Computed values

compound, system, method, remark, "IR band strength gained per cell, quoted for a single line with the same peak height [km/mol]"
otherwise H-covered Si(110), "gain peak (mostly the antisymmetric deformation of CH3 bonded to Si) in the infrared difference spectrum (after less before, reacting groups only, field normal to the surface, 20 cm-1 line width) of the step SiH3CH3(g) → SiH2CH3* + H* (at two bonded surface atoms (bare Si and bare Si)), 1.3 nm² cell", r²SCAN+rVV10, "not checked against measurements; this method's intensities are noisy on Si and Ge, and weak ones by twofold or more; the product may have lower forms", 2.5
β-Si3N4(0001) covered with NH2 (6.0 nm⁻²) and NH (6.0 nm⁻²), "gain peak (mostly the antisymmetric C-H stretch of CH3 bonded to Si) in the infrared difference spectrum (after less before, reacting groups only, field normal to the surface, 20 cm-1 line width) of the step N-H* + SiMe3(NMe2) → N-SiMe2(NMe2)* + CH4, computational cell 1.5 nm² in area", r²SCAN+rVV10, not checked against measurements; the product may have lower forms, 18